First-principles data

At the r²SCAN+rVV10 with HSE06 band edges level, cubic Ca3SnO(110) grown on orthorhombic Ca3GeO(121) shows a valence band offset ΔEv (positive if lower in the substrate) of 0.370 eV and a conduction band offset ΔEc (positive if lower in the substrate) of 0.000981 eV.

At the r²SCAN+rVV10 level, cubic C(100) covered by tetragonal BaHI(001) shows an interfacial work of separation of 0.323 J/m2 and a minimum distance across the interface d_min of 2.40 Å.

According to HSE06 hybrid DFT, Ba1 Mg5 Sb4 [P-3m1] has a theoretical band gap of 0.82 eV.

According to r²SCAN+rVV10 with HSE06 band edges, the B2 YAg(110)/rhombohedral InGaZnO4(11-20) interface (remark: this method failed a lab check: a barrier's change between two metals on one substrate) has a Schottky barrier Φn of -0.226 eV and a Schottky barrier Φp of 3.21 eV.

According to r²SCAN+rVV10, cubic AlP(110) covered by orthorhombic Co2Si(100) has a minimum distance across the interface d_min of 2.11 Å and an interfacial dipole shift of -0.870 eV.

According to r2SCAN meta-GGA, a (10-10)-oriented molybdenum mononitride surface [P63/mmc] has a surface energy γ of 2.22 J/m2.

At the r²SCAN+rVV10 level, tetragonal SmSF(001) covered by CsCl-type TmTl(110) shows a minimum distance across the interface d_min of 2.66 Å and an interfacial dipole shift of -0.847 eV.

According to r²SCAN+rVV10, hexagonal BeO(10-10) covered by orthorhombic NdRhO3(100) has an interfacial work of separation of 1.47 J/m2, a minimum distance across the interface d_min of 1.56 Å and an interfacial dipole shift of -0.667 eV.

At the r²SCAN+rVV10 with HSE06 band edges level, orthorhombic MoO3(100) grown on cubic GaP(110) shows a valence band offset ΔEv (positive if lower in the substrate) of -2.04 eV and a conduction band offset ΔEc (positive if lower in the substrate) of -1.05 eV.

According to r²SCAN+rVV10 with HSE06 band edges, the cubic CoSi(110)/cubic GaSb(110) interface (remark: this method failed a lab check: a barrier's change between two metals on one substrate) has a Schottky barrier Φn of 0.401 eV and a Schottky barrier Φp of 0.214 eV.

At the r²SCAN+rVV10 with HSE06 band edges level, Pmn21 Cu2MgSiS4(010) on P63mc ZnS(10-10) [4H polytype] shows a valence band offset ΔEv (positive if lower in the substrate) of 0.501 eV and a conduction band offset ΔEc (positive if lower in the substrate) of 0.166 eV.

At the r²SCAN with HSE06 band edges level, In on AlGaSb2(110) (remark: this method failed a lab check: a barrier's change between two contacts on one III–V crystal; this method failed a lab check: a barrier's change between two nitrides or other such compounds on Si or Ge) shows a Schottky barrier Φn of 0.624 eV and a Schottky barrier Φp of 0.224 eV.

At the r²SCAN+rVV10 with HSE06 band edges level, trigonal SiO2(10-10) grown on perovskite GdGaO3(110) (remark: 4f levels left out) shows a valence band offset ΔEv (positive if lower in the substrate) of -0.802 eV and a conduction band offset ΔEc (positive if lower in the substrate) of 1.24 eV.

At the r2SCAN meta-GGA level, an IrSb gate on a-Al2O3 (remark: a learned potential made the glass) shows a separated-electrode WF of 4.44 eV and an unrelaxed work of separation of 0.134 J/m2.

At the r²SCAN+rVV10 level, hexagonal YB2(10-11) covered by body-centered tetragonal In(101), coincidence cell 2 shows an interfacial work of separation of 1.85 J/m2, a minimum distance across the interface d_min of 2.36 Å and a work function of the film minus that of the substrate of 0.719 eV.

According to r²SCAN+rVV10, Al9 Ga2 La3 [Immm] has a Wad on Cu(111) (r²SCAN+rVV10) of 2.70 J/m2 and a r2SCAN+rVV10 wetting ratio with Cu(111) of 0.724.

At the r²SCAN+rVV10 level, I-42d CuGaTe2(110) on Cmc21 BaMgF4(010) shows an interfacial work of separation of 0.382 J/m2, a minimum distance across the interface d_min of 2.12 Å and an interfacial dipole shift of 0.764 eV.

At the r²SCAN+rVV10 with HSE06 band edges level, monolayer WSSe (S side down) on Al(111) (remark: this method failed a lab check: a barrier's change between two contacts, against spectra) shows a Schottky barrier Φn of 0.422 eV and a Schottky barrier Φp of 1.51 eV.

At the r²SCAN+rVV10 with HSE06 band edges level, C2/m In2Si2O7(010) on I4/mmm Sr4P2O(001) shows a valence band offset ΔEv (positive if lower in the substrate) of -3.45 eV and a conduction band offset ΔEc (positive if lower in the substrate) of -0.573 eV.

At the r²SCAN+rVV10 with HSE06 band edges level, SnS2 monolayer contacted by ZrN(100) (remark: the sheet didn't stay whole; this method failed a lab check: a barrier's change between two contacts, against spectra) shows a Schottky barrier Φn of 0.151 eV and a Schottky barrier Φp of 2.31 eV.

According to r²SCAN+rVV10 with HSE06 band edges, delafossite CuCrO2(1-102) grown on tetragonal MgH2(100) has a valence band offset ΔEv (positive if lower in the substrate) of 1.57 eV and a conduction band offset ΔEc (positive if lower in the substrate) of -0.0479 eV.

At the r²SCAN+rVV10 with HSE06 band edges level, the hexagonal MoN(10-10)/rhombohedral NaLuS2(10-14) interface (remark: this method failed a lab check: a barrier's change between two metals on one substrate) shows a Schottky barrier Φn of 0.836 eV and a Schottky barrier Φp of 2.41 eV.

According to r²SCAN+rVV10 with HSE06 band edges, a film of Ru(0001) on scheelite-structured HfGeO4(001) has a Schottky barrier Φn of 2.07 eV.

According to r2SCAN meta-GGA, Ba1 O3 Ta1 [Pm-3m] has a strain ε of the best symmetry-retaining coincidence lattice with SrTiO3(001) of 4.5 %, a MCIA on SrTiO3(001) (mismatch ≤ 2%) of 137 Å², a misfit strain ε on the SrTiO3(001) substrate (optimal simple match with symmetry preserved) of 4.53 % and an epitaxial strain on SrTiO3(001) (best simple match) of 4.5 %.

At the r²SCAN+rVV10 level, Im-3m Nb(100) on I-42m Zr3GeO8(001) (remark: this method failed a lab check: work of separation) shows an interfacial work of separation of 3.22 J/m2.

According to r²SCAN+rVV10 with HSE06 band edges, Fm-3m Ni(111) on P63mc CdSe(10-10) (remark: this method failed a lab check: a barrier's change between two metals on one substrate) has a Schottky barrier Φn of 0.0300 eV and a Schottky barrier Φp of 1.43 eV.

According to r²SCAN+rVV10 with HSE06 band edges, cubic NaCl(100) grown on orthorhombic Ta3N5(001) has a valence band offset ΔEv (positive if lower in the substrate) of -2.51 eV and a conduction band offset ΔEc (positive if lower in the substrate) of 1.94 eV.

According to a dielectric-dependent hybrid + SOC, the β-Ga2O3/β-AlInxGa1−xO3 (x = 0.5) heterojunction on a (−201) β-AlIn0.5Ga0.5O3 substrate (remark: this method failed a lab check: barrier for holes) has a valence band offset ΔEv (positive if lower in the second layer) of -0.136 eV.

According to r²SCAN+rVV10, cubic AlAs(110) covered by fcc Cu(110), coincidence cell 2 has a minimum distance across the interface d_min of 2.28 Å and an interfacial dipole shift of -0.272 eV.

According to r²SCAN with HSE06 band edges, Tl on ZnS(110) (remark: this method failed a lab check: a barrier's change between two contacts on one III–V crystal; this method failed a lab check: a barrier's change between two nitrides or other such compounds on Si or Ge) has a Schottky barrier Φn of 1.74 eV and a Schottky barrier Φp of 1.62 eV.

According to r²SCAN+rVV10 with HSE06 band edges, monolayer WSSe (Se side down) on Pd(110) (remark: this method failed a lab check: a barrier's change between two contacts, against spectra) has a Schottky barrier Φn of 1.23 eV and a Schottky barrier Φp of 0.696 eV.

At the r²SCAN+rVV10 with HSE06 band edges level, the β-Mo2N(101)/cubic BN(110) interface (remark: this method failed a lab check: a barrier's change between two metals on one substrate) shows a Schottky barrier Φn of 3.07 eV and a Schottky barrier Φp of 2.72 eV.